First-principles data

| crystal | symmetry | method | result |
|---|---|---|---|
| niobium carbide (Nb5C2) | C2/c, no. 15 | DFT-r2SCAN | niobium 4d occupation number per atom 4.0; normalized first moment of the occupied Nb 4d projected density of states about EF -2.26 eV; carbon 2p occupation number per atom 3.2; normalized first moment of the occupied C 2p projected density of states about EF -3.98 eV |
| anticotunnite rubidium sulphide | - | r2SCAN+rVV10 | rubidium 4p occupation number per atom 6.0; DOS-weighted average of E − E_VBM over occupied Rb 4p states -10.81 eV; sulfur 3p occupation number per atom 5.4; DOS-weighted average of E − E_VBM over occupied S 3p states -0.37 eV |